First-principles data

Q: What does r2SCAN+rVV10 give for the reaction [C5H7O2]* + Ru(tmm)(CO)3 → [C5H7O2]Ru(tmm)(CO)2* + CO (Ru(tmm)(CO)3 = tricarbonyl(trimethylenemethane)ruthenium) at a full inhibitor layer of acetylacetone (enol) (bound by Hacac + OH* → C5H7O2* + H2O; 3.3 per nm²) on a-HfO2 with an OH site density of 6.7 sites/nm² (slab cell with a surface area of 1.19 nm²) (remark: one patch of a glass that a learned potential made)?
A: The reacting Ru-O distance at the transition state is 2.77 Å and the reacting Ru-C distance at the transition state is 2.93 Å.

Task: estimate the r2SCAN+rVV10 result for the reaction [C5H13O2Si]* + Ru(tmm)(CO)3 → [C5H13O2Si]Ru(tmm)(CO)2* + CO (Ru(tmm)(CO)3 = tricarbonyl(trimethylenemethane)ruthenium) at a full inhibitor layer of trimethoxy(propyl)silane (bound by Si(nPr)(OMe)3 + H* → SiC5H13O2* + CH4O; 2.8 per nm²) on a-SiO2 with an OH site density of 4.1 sites/nm² (slab cell with a surface area of 1.45 nm²) (remark: an unconfirmed saddle; one patch of a glass that a learned potential made; the slab has a lower form).
Answer: reacting Ru-O distance at the transition state 2.84 Å and reacting Ru-C distance at the transition state 2.89 Å

Task: estimate the r2SCAN+rVV10 result for the reaction RuO4 → RuO3* + O* at a full inhibitor layer of trichloro(propyl)silane (bound by Si(nPr)Cl3 → SiC3H7Cl2* + Cl*; 1.7 per nm²) on pristine (100) surface of TiN (slab cell with a surface area of 1.78 nm²).
Answer: reacting Ru-O distance at the transition state 2.78 Å and reacting O-Ti distance at the transition state 1.71 Å

Task: estimate the r2SCAN+rVV10 result for the reaction [C4H11O3Si]* + Ru(tmm)(CO)3 → [C4H11O3Si]Ru(tmm)(CO)2* + CO (Ru(tmm)(CO)3 = tricarbonyl(trimethylenemethane)ruthenium) at a full inhibitor layer of butyltrihydroxysilane (bound by Si(nBu)(OH)3 + NH2* → SiC4H11O3* + NH3; 3.4 per nm²), less one molecule per cell, on NH2/NH-terminated amorphous Si3N4 (4.3 NH2/nm², 4.3 NH/nm²) (slab cell with a surface area of 1.16 nm²) (remark: one patch of a glass that a learned potential made; the reference layer relaxed to a lower form; the slab has a lower form).
Answer: reacting Ru-O distance at the transition state 2.73 Å and reacting Ru-C distance at the transition state 2.79 Å

Q: What does r2SCAN+rVV10 give for the reaction Ru(tmm)(CO)3 → Ru(tmm)(CO)2* + CO (Ru(tmm)(CO)3 = tricarbonyl(trimethylenemethane)ruthenium) at a full inhibitor layer of butanethiol (bound by BuSH + OH* → C4H9S* + H2O; 3.1 per nm²), less one molecule per cell, on amorphous Ta2O5 with 4.7 OH per nm² (1.27 nm² cell) (remark: an unconfirmed saddle; one patch of a glass that a learned potential made; the slab has a lower form)?
A: The reacting Ru-O distance at the transition state is 2.72 Å and the reacting Ru-C distance at the transition state is 2.68 Å.

Q: What does r2SCAN+rVV10 give for the reaction Ru(tmm)(CO)3 → Ru(tmm)(CO)2* + CO (Ru(tmm)(CO)3 = tricarbonyl(trimethylenemethane)ruthenium) at a full inhibitor layer of bis(dimethylamino)dimethylsilane (bound by SiMe2(NMe2)2 + H* → SiC4H12N* + C2H7N; 2.0 per nm²), less one molecule per cell, on a-TiO2 with an OH site density of 4.1 sites/nm² (slab cell with a surface area of 1.46 nm²) (remark: one patch of a glass that a learned potential made)?
A: The reacting Ru-O distance at the transition state is 2.62 Å and the reacting Ru-C distance at the transition state is 2.69 Å.

Task: estimate the r2SCAN+rVV10 result for the reaction [C5H9O2]* + Ru(tmm)(CO)3 → [C5H9O2]Ru(tmm)(CO)2* + CO (Ru(tmm)(CO)3 = tricarbonyl(trimethylenemethane)ruthenium) at a full inhibitor layer of pivalic acid (bound by tBuCOOH → C5H9O2* + ½ H2; 3.4 per nm²) on clean (111) facet of Cu (slab cell with a surface area of 1.48 nm²) (remark: an unconfirmed saddle).
Answer: reacting Ru-O distance at the transition state 2.86 Å and reacting Ru-C distance at the transition state 3.10 Å

Task: estimate the r2SCAN+rVV10 result for the reaction RuO4 → RuO3* + O* at a full inhibitor layer of butanal (bound by butanal → C4H7O* + ½ H2; 3.8 per nm²) on bare Ru(0001) (1.57 nm² cell) (remark: the inhibitors move aside, over an unknown barrier).
Answer: smaller reactive Ru-O separation at the transition state 2.12 Å, transition-state Ru-O distance of the reacting pairs, longer of the two 2.28 Å and r‡(Ru–Ru) of the reacting pair 2.54 Å

Q: What does r2SCAN+rVV10 give for the reaction [C4H9O]* + Ru(tmm)(CO)3 → [C4H9O]Ru(tmm)(CO)2* + CO (Ru(tmm)(CO)3 = tricarbonyl(trimethylenemethane)ruthenium) at a full inhibitor layer of butanal (bound by butanal + H* → C4H9O*; 3.0 per nm²), less one molecule per cell, on hydroxylated monoclinic ZrO2(-111) facet bearing 4.5 bridging OH groups per square nanometer (slab cell with a surface area of 1.33 nm²) (remark: an unconfirmed saddle)?
A: The reacting Ru-O distance at the transition state is 2.76 Å and the reacting Ru-C distance at the transition state is 2.71 Å.

Q: What does r2SCAN+rVV10 give for the reaction Ru(tmm)(CO)3 → Ru(tmm)(CO)2* + CO (Ru(tmm)(CO)3 = tricarbonyl(trimethylenemethane)ruthenium) at a full inhibitor layer of acetylacetone (enol) (bound by Hacac + OH* → C5H7O2* + H2O; 3.6 per nm²) on a-Al2O3 with an OH site density of 7.2 sites/nm² (slab cell with a surface area of 1.11 nm²) (remark: a surface atom is drawn up, over an unknown barrier; an unconfirmed saddle; one patch of a glass that a learned potential made; the slab has a lower form)?
A: The reacting Ru-O distance at the transition state is 2.62 Å and the reacting Ru-C distance at the transition state is 2.87 Å.